## monoclinic HfO2 (P21/c), interstitial N, net spin 1 μB at charge 0 and 0 μB at charge -1
DFT (r2SCAN) results
remark: such values missed their lab check
Franck–Condon energy EFC in final charge state 0, from the ground-state geometry of initial charge state -1: 1.37 eV
S (q = 0, from the q = -1 geometry): 48
effective vibrational quantum ħΩ at charge 0 along the generalized coordinate Q between charge states 0 and -1: 25 meV
Franck–Condon energy EFC in final charge state -1, from the ground-state geometry of initial charge state 0: 1.66 eV
S (q = -1, from the q = 0 geometry): 42
effective vibrational quantum ħΩ at charge -1 along the generalized coordinate Q between charge states 0 and -1: 36 meV